| Formula | Space group | Method | Energy of formation [eV per atom] |
|---|---|---|---|
| AgHgN | P-6m2 | DFT (PBEsol) | 0.84 |